Calculated properties

Task: estimate the rev-vdW-DF2 result for OH adsorbed on Co(0001).
Answer: minimum adsorbate–surface O–Co distance 1.99 Å and length of the O–H bond in the adsorbed state 0.97 Å